First-principles data

Formula & System & Functional & Remark & Result \\
\hline
near-interfacial O_i defect in an a-HfO$_2$/a-InGaZnO$_4$ stack & site 0.7 Å deep on the a-InGaZnO$_4$ side of interface 2, coordination 1 Hf + 1 In + 1 O for q = +1, 2 Hf + 1 In for q = -2 & HSE06 & one site in one model; this method missed its lab check & isotropic part of the 17O hyperfine tensor at the atom with the largest spin, charge state -1 -86.0 MHz \\
the gas-phase ion-pair formation e⁻ + Mo(CO)(PH3) → Mo(PH3)⁻ (as loosely held pieces) + CO⁺ + e⁻ & - & B2GP-PLYP-D3(BJ)//ωB97X-D3(BJ) & not checked against measurements; a ground state's spin is unsure; the neutral has a lower form & minimum energy thermochemically required for the reaction at 0 K 15.28 eV \\
gas-phase ligand exchange Zr(N(CH3)2)4 + Zn(C2H5)2 → Zr(N(CH3)2)3(C2H5) + Zn(N(CH3)2)(C2H5) & - & ωB97X-D3(BJ) & - & ΔS$_{rxn}$ at 298 K and 1 bar 10.8 J/(mol K); vibrational zero-point term in Δ$_r$H 0.8 kJ/mol \\
splitting of SiH$_3$OCH$_3$* into CH$_3$O* and SiH$_3$* on the silicon-terminated (021) face of ZrSi$_2$ (c the shortest axis, b the longest) & - & harmonic transition-state theory on RPBE//rev-vdW-DF2 & - & log10 k$_b$ (s⁻¹ per site, unit coverages) at 300 °C -1.0; log10 of the reaction probability per incident gas molecule at 300 °C -8.1 \\